otherwise H-covered Si0.5Ge0.5(001)-2×1, strained to the lattice of Si (−2.0%), reaction Cl* + H* → HCl(g) (recombinative desorption) at the two atoms of one dimer (Si-Cl and Si-H), 2.36 nm² cell
functional: r2SCAN+rVV10
remark: this method missed its lab check on barriers; no saddle was found; one random arrangement of the alloy
activation energy: 3.02 eV

Si(100)-(2×1) surface with every surface dimer terminated by one F per atom, etch step (*Si)2SiF2 + HF(g) → (*Si)SiF3 + *SiH (HF breaking the Si-Si back bond; once the site has reacted with 1 F2), in-plane supercell area: 1.18 nm2
functional: r2SCAN+rVV10
remark: this method missed its lab check on barriers
reaction barrier with respect to the adsorbed reactant: 1.38 eV
ETS relative to the separated reactants: 1.01 eV
reverse barrier: 2.35 eV
overall activation barrier (maximum energy increase from any state to a subsequent one): 1.38 eV

amorphous Si3N4 with 4.3 NH2 and 4.3 NH per nm², reaction NH2* + aniline → NHPh* + NH3 (surface group's replacement), computational cell spanning 1.16 nm^2
functional: RPBE//r2SCAN+rVV10
remark: not checked against measurements; a lower path may exist; its edge-sharing tetrahedra may be unusually reactive; one patch of a glass that a learned potential made
ΔE‡ relative to the adsorbed reactants: 1.89 eV
energy of the transition state with respect to the infinitely separated reactants: 1.99 eV
reverse activation energy relative to the adsorbed products: 1.94 eV
overall barrier height including desorption, max(Ej − Ei) over all states i and later states j: 1.99 eV

amorphous SiO2 with 4.1 OH per nm², reaction OH* + benzotriazole → C6H4N3* + H2O, 1.45 nm² cell
functional: r2SCAN+rVV10
remark: this method missed its lab check on barriers; one patch of a glass that a learned potential made; the slab has a lower form
energy barrier with respect to the adsorbed state: 1.35 eV
apparent activation energy relative to the separated reactants: -0.09 eV

H/O/TiN(111) with a full O layer on the next-layer N sites and an H:O ratio of 1:3, H sitting on O, reaction O-H* + Mo(NMe2)4 → O-Mo(NMe2)3* + HNMe2 (Mo(NMe2)4 = tetrakis(dimethylamido)molybdenum), 0.93 nm² periodic slab model
functional: RPBE//r2SCAN+rVV10
remark: r2SCAN+rVV10 missed its lab check on barriers; a lower, reacted state exists; from a constrained structure, not a true saddle
energy barrier with respect to the adsorbed state: 0.80 eV

amorphous Al2O3 with 7.2 OH per 100 Å² of surface, reaction SiMe2(nOct)(NMe2) → SiMe2(nOct)* + NMe2* (SiMe2(nOct)(NMe2) = (dimethylamino)dimethyl(octyl)silane), 2.22 nm² periodic slab model
functional: HSE06-D3(BJ)//r2SCAN+rVV10
remark: r2SCAN+rVV10 missed its lab check on barriers; a lower path may exist; crowded by its periodic images; one patch of a glass that a learned potential made; the slab has a lower form
energy barrier with respect to the adsorbed state: 2.18 eV

bare Cu(111), reaction C4H10N* → C4H9N + H* at a full inhibitor layer of butylamine (bound by BuNH2 → C4H10N* + ½ H2; 6.1 per nm²), 1.48 nm² cell
functional: rev-vdW-DF2//r2SCAN+rVV10
remark: r2SCAN+rVV10 missed its lab check on layers' densities and losses
activation barrier: 1.11 eV
ΔE_rxn to the adsorbed products: 0.59 eV
reaction energy to the separated products: 1.33 eV
product desorption energy: 0.74 eV

fluorinated rutile TiO2(110) surface with 5.2 terminal and 5.2 bridging F atoms per nm², etch step *TiF2 + *O + HF(g) + HF(g) → *TiF2-F + *O-H + HF(g) (HF splitting its H-F bond over TiF2 and O, with a second HF as the proton's relay), Ti–O = 1.86/1.90/1.90/2.02 Å and Ti–F = 1.97/1.97 Å for one Ti of the site before the step, 1.15 nm² supercell
functional: rev-vdW-DF2//r2SCAN+rVV10
remark: not checked against measurements; sensitive to the slab's thickness; the surface is metastable, as it has a lower form
reaction barrier with respect to the adsorbed reactant: 1.16 eV
ETS relative to the separated reactants: 0.62 eV
reverse activation energy from the adsorbed products: 0.30 eV